Compound & System & Theory & Result \\
\hline
transition state 3 for the F⁻-mediated scission of the Si–N bond in SiF3–N(CH3)2 (model cluster for SiCN) in water & 3 further explicit waters, etchant at 1 mol/L, associative path; at this point: 3 H transfers & ωB97M-V/SMD//B3LYP-D4 & Si-N Wiberg bond order (bond to the leaving group) 0.54; intrinsic atomic orbital charge on the central Si 1.94 e; intrinsic atomic orbital charge on the leaving N -0.61 e \\
second transition state (TS2) of neutral aqueous hydrolysis of the Si–N bond in the Si3N4 cluster model Si(OH)3–NHSiH3 & 1 further explicit water, in pure water, associative path; at this point: Si-N breaks & ωB97M-V/SMD//B3LYP-D4 & Si-N Wiberg bond order (bond to the leaving group) 0.20; intrinsic atomic orbital charge on the central Si 1.89 e; intrinsic atomic orbital charge on the leaving N -0.97 e \\
second transition state in the aqueous cleavage of the Si-N bond of Si(OSiH3)(NH2)2-NHSiH3 (a cluster model of silicon oxynitride) by H2F3⁻ & 3 further explicit waters, etchant at 1 mol/L, associative path; at this point: H transfer & ωB97M-V/SMD//B3LYP-D4 & Si-N Wiberg bond order (bond to the leaving group) 0.80; intrinsic atomic orbital charge on the central Si 1.81 e; intrinsic atomic orbital charge on the leaving N -1.18 e \\
first-formed intermediate of the aqueous etch step in which H2O, with the help of NH3, breaks the Si-N bond of Si(NH2)(OH)2-NH2 (a cluster representing silicon nitride) & 3 further explicit waters, etchant at 1 mol/L, associative path; at this point: adduct & ωB97M-V/SMD//B3LYP-D4 & Si-N Wiberg bond order (bond to the leaving group) 0.35; intrinsic atomic orbital charge on the central Si 1.78 e; intrinsic atomic orbital charge on the leaving N -0.76 e \\
first intermediate in the aqueous cleavage of the Si-N bond of Si(NHSiH3)2(NH2)-NHSiH3 (a cluster model of silicon nitride) by HO2⁻ (keeping its O-O bond) & 3 further explicit waters, etchant at 1 mol/L, associative path; at this point: adduct & ωB97M-V/SMD//B3LYP-D4 & Si-N Wiberg bond order (bond to the leaving group) 0.74; intrinsic atomic orbital charge on the central Si 1.68 e; intrinsic atomic orbital charge on the leaving N -1.17 e; Si-O Wiberg bond order (new bond) 0.38 \\
second transition state in the aqueous cleavage of the Si-N bond of Si(NH2)2(OH)-N(SiH3)2 (a cluster model of silicon nitride) by F⁻ with NH4⁺ & 3 further explicit waters, etchant at 1 mol/L, its parts already together, associative path; at this point: H transfer & ωB97M-V/SMD//B3LYP-D4 & Si-N Wiberg bond order (bond to the leaving group) 0.67; intrinsic atomic orbital charge on the central Si 1.83 e; intrinsic atomic orbital charge on the leaving N -1.34 e \\